Computed values

Crystal	Functional	Remark	Result
amorphous Ga75Mg25 oxide	r²SCAN+rVV10	a learned potential made the glass	material density 4.667 g cm⁻³; Young's modulus of elasticity 105.381 GPa; mean coordination of the cations 4.488; mean bond length 1.921 Å; formation energy per atom (E_form) -2.199 eV atom⁻¹
glassy Mo47Ti20N33	r2SCAN	a learned potential made the glass	specific heat capacity in the harmonic approximation at 100 K 0.166 J g⁻¹ K⁻¹; specific heat capacity in the harmonic approximation at 150 K 0.239 J g⁻¹ K⁻¹; specific heat capacity in the harmonic approximation at 200 K 0.288 J g⁻¹ K⁻¹; specific heat capacity in the harmonic approximation at 250 K 0.321 J g⁻¹ K⁻¹; specific heat capacity in the harmonic approximation at 300 K 0.345 J g⁻¹ K⁻¹; specific heat capacity in the harmonic approximation at 400 K 0.373 J g⁻¹ K⁻¹
amorphous Fe39Co31B30	r2SCAN	a learned potential made the glass	specific heat capacity in the harmonic approximation at 500 K 0.537 J g⁻¹ K⁻¹; specific heat capacity in the harmonic approximation at 600 K 0.550 J g⁻¹ K⁻¹
glassy 80SiO2·14.3B2O3·5.7ZrO2	r²SCAN+rVV10	a learned potential made the glass; this method failed its lab check; its conductivities tend to be low	thermal conductivity at 300 K from Allen-Feldman theory 0.783 W/mK; thermal diffusivity κ/(ρc) at 300 K 0.473 mm²/s